* α-cristobalite SiO2(101) with single silanols (one OH per surface Si) at 4.9 per nm², reaction O-SiHCl2* + H2O + H2O → O-SiHCl(OH)* + HCl + H2O (co-reactant's ligand exchange; following O-H* + SiHCl3 → O-SiHCl2* + HCl; the grafted Si is bonded to one O of the surface), lateral cell area of 1.63 nm²: transition-state theory on rev-vdW-DF2//r2SCAN+rVV10 (remark: r2SCAN+rVV10 missed its lab check on barriers; a higher saddle may lie on the way; the products lie above the transition state) log10[k(100 °C)/s⁻¹], starting from the adsorbed state 4.5, log10[k(200 °C)/s⁻¹], starting from the adsorbed state 6.1, log10[k(300 °C)/s⁻¹], starting from the adsorbed state 7.0, log10[k(400 °C)/s⁻¹], starting from the adsorbed state 7.7
* InGaZnO4 (amorphous, low density, 4.75 g/cm³), O atom (bonded to 1 In and 2 Zn; 3.89 Å from the defect) at an O vacancy (charge +2; the missing O was bonded to 1 In, 1 Ga and 1 Zn; nearest metals Zn at 2.0 Å, In at 2.3 Å, Ga at 2.9 Å, Zn at 3.2 Å and Ga at 3.3 Å): HSE06 on r2SCAN geometries (remark: such values missed their lab check; a learned potential made the glass; the sign means little, as η is near 1) ¹⁷O quadrupole coupling constant (C_Q) 3.02 MHz